Simulation summary

When 6H-SiC (P63mc) (started as P63mc (form 2)) is calculated with GFN1-xTB (tight binding), the energy relative to the R3m structure is -4.70 meV/atom.